Simulation summary

| Formula | Space group | Case | Method | Result |
|---|---|---|---|---|
| Ge | Fd-3m, no. 227 | Ge-site N impurity at the 90-degree Shockley partial dislocation, Burgers vector 1/6⟨112⟩, line along ⟨110⟩, glide plane (111), core structure: glide set, with the double-period reconstruction, one defect per 16.1 Å of line | r2SCAN | d$_{NN}$(N), bulk, q = -1 1.94 Å; Löwdin atomic charge on N in the bulk (q = -1) -0.76 e |
| SiC | P6$_{3}$mc, no. 186 | nitrogen interstitial at the 90-degree C-core basal-plane Shockley partial, 4H polytype, Burgers vector 1/3⟨1-100⟩, line along ⟨11-20⟩, glide plane (0001), core structure: glide set, with the single-period reconstruction, one defect per 12.3 Å of line | r2SCAN | d$_{NN}$(N), bulk, q = 0 1.38 Å; Löwdin atomic charge on N in the bulk (q = 0) -0.73 e; Hirshfeld μ(N), bulk site, charge state 0 0.10 μB; relaxation volume Ω$_{rel}$ in the bulk for charge state 0 11.5 Å3 |